{"formula": "Ba2MgAg6Al", "sg": "R-3m", "xc": "r2SCAN", "average Bader charge of Ba [e]": 1.29, "average Bader charge of Mg [e]": 1.38, "average Bader charge of Ag [e]": -0.89, "average Bader charge of Al [e]": 1.35}
{"formula": "SrRhPdAs2", "sg": "I-4m2", "xc": "r2SCAN", "reflectance at 450 nm [%]": 36, "reflectance at 550 nm [%]": 47, "reflectance at 633 nm [%]": 53, "reflectance at 650 nm [%]": 55}
{"formula": "FrFePO4·6H2O", "sg": "Imm2", "xc": "r²SCAN+U", "cell volume per atom [Å³ per atom]": 10.2}
{"formula": "orthorhombic La2 Pt3", "sg": "Immm", "xc": "r2SCAN", "ρλ product along the least favorable axis [×10⁻¹⁶ Ω m²]": 24.6}
{"formula": "K2NaErBr6", "sg": "P21/c", "xc": "r²SCAN+rVV10", "3p orbital population per K atom (occupied states)": 6.0, "barycentre of the filled part of the K 3p band referenced to the valence band edge Ev [eV]": -11.56, "5d orbital population per Er atom (occupied states)": 1.7, "4p orbital population per Br atom (occupied states)": 5.6, "barycentre of the filled part of the Br 4p band referenced to the valence band edge Ev [eV]": -0.94}
{"formula": "Ge2Nb2O7", "sg": "P21", "xc": "r2SCAN", "me*[100] [m_0]": 0.90, "electron effective mass along the b axis [m_0]": 5.2, "electron effective mass perpendicular to the ab plane [m_0]": 21}
{"formula": "tetragonal Nb2 Ru1 V1", "sg": "P4/mmm", "xc": "r2SCAN", "imaginary part of the dielectric constant due to interband transitions at 0.5 eV": 89, "imaginary part of the dielectric constant due to interband transitions at 0.75 eV": 61, "imaginary part of the dielectric constant due to interband transitions at 1 eV": 46, "imaginary part of the dielectric constant due to interband transitions at 1.25 eV": 42, "imaginary part of the dielectric constant due to interband transitions at 1.5 eV": 45, "imaginary part of the dielectric constant due to interband transitions at 2 eV": 36}
{"formula": "tetragonal Al1 Ni5 Sb1", "sg": "P4/mmm", "xc": "r2SCAN", "bulk modulus B [GPa]": 169}
{"formula": "Hf2ZrC3", "sg": "Pnma", "xc": "r2SCAN", "imaginary part of the dielectric constant due to interband transitions at 3 eV": 10, "imaginary part of the dielectric constant due to interband transitions at 5 eV": 9.2}
{"formula": "orthorhombic Ga3 La4 Rh1", "sg": "Pmm2", "xc": "r2SCAN", "5d orbital population per La atom (occupied states)": 2.1, "La 5d-band center vs. EF (occupied states) [eV]": -1.60, "4f orbital population per La atom (occupied states)": 0.1, "La 4f-band center vs. EF (occupied states) [eV]": -1.25, "4d orbital population per Rh atom (occupied states)": 8.4, "Rh 4d-band center vs. EF (occupied states) [eV]": -2.43}
{"formula": "cubic Ge1 Mg1 Rh2", "sg": "Fm3̄m", "xc": "r2SCAN", "reflectance at 450 nm [%]": 43, "reflectance at 550 nm [%]": 46, "reflectance at 633 nm [%]": 45, "reflectance at 650 nm [%]": 45}
{"formula": "CaP3", "sg": "C2/m", "xc": "r2SCAN", "ΔHf [eV atom⁻¹]": -0.75}
{"formula": "tetragonal Ir1 La4", "sg": "I4₁/amd", "xc": "r2SCAN", "density of states at the Fermi level [per eV per atom]": 0.94}
{"formula": "tetragonal Ac1 Cd1 O1 Sb1", "sg": "P4/nmm", "xc": "r2SCAN", "mean Ac Bader volume [Å3]": 24.3, "mean Cd Bader volume [Å3]": 21.7, "mean Sb Bader volume [Å3]": 37.4, "mean O Bader volume [Å3]": 15.1}
{"formula": "CuMn2GeS4", "sg": "I-42m", "xc": "r2SCAN", "magnetisation μ0M [T]": 0.63, "spin polarisation P(EF) [%]": -26}
{"formula": "Mg3NiIn", "sg": "C2/m", "xc": "r2SCAN", "nearest-neighbour bond length d(Mg–Ni) [Å]": 2.49, "nearest-neighbour bond length d(Ni–In) [Å]": 2.52}
{"formula": "tetragonal Hg1 Se4 Sn1 Tl2", "sg": "I4̄2m", "xc": "r²SCAN+rVV10", "slope of Eg versus pressure [meV/GPa]": -174, "calculated ∂Eg/∂(ln V) [eV]": 5.33, "calculated direct-gap volume deformation potential aV [eV]": 2.86, "bulk modulus of elasticity [GPa]": 30.7}
{"formula": "orthorhombic Mg1 S3 Sc2", "sg": "Pnma", "xc": "r2SCAN", "colour parameter L*": 62, "a* coordinate in CIELAB color space": 17, "CIELAB b* (+ yellow, − blue)": 61, "C* value in CIELAB color space": 63}
{"formula": "monoclinic In1 Pd2 Sr2", "sg": "C2/c", "xc": "r2SCAN", "imaginary part of the dielectric constant due to interband transitions at 3 eV": 6.3, "imaginary part of the dielectric constant due to interband transitions at 5 eV": 3.9}
{"formula": "tetragonal Ag1 Ba4 Ga5 Se12", "sg": "P4̄", "xc": "r²SCAN+rVV10", "4d orbital population per Ag atom (occupied states)": 9.8, "barycentre of the filled part of the Ag 4d band referenced to the valence band edge Ev [eV]": -3.82, "5p orbital population per Ba atom (occupied states)": 6.0, "barycentre of the filled part of the Ba 5p band referenced to the valence band edge Ev [eV]": -12.67, "4s orbital population per Ga atom (occupied states)": 1.0, "barycentre of the filled part of the Ga 4s band referenced to the valence band edge Ev [eV]": -7.29}
{"formula": "orthorhombic Mn1 Ta2 W1", "sg": "Pmma", "xc": "r2SCAN", "ΔHf [eV atom⁻¹]": -0.06}
{"formula": "triclinic Br1 Cl1 Pa1 Se2", "sg": "P1̄", "xc": "r²SCAN+rVV10", "barycentre of the filled part of the Br 4p band referenced to the valence band edge Ev [eV]": -4.09, "3p orbital population per Cl atom (occupied states)": 5.2, "barycentre of the filled part of the Cl 3p band referenced to the valence band edge Ev [eV]": -4.90}
{"formula": "orthorhombic B2 La1 Os1 Rh1", "sg": "F222", "xc": "r2SCAN", "ρλ product along the least favorable axis [×10⁻¹⁶ Ω m²]": 37.7}
{"formula": "tetragonal Ge2 O7 Tm2", "sg": "P4₁2₁2", "xc": "r2SCAN", "mh (∥ ab) [m_0]": 30, "hole mass parallel to the c-axis [m_0]": 6.0}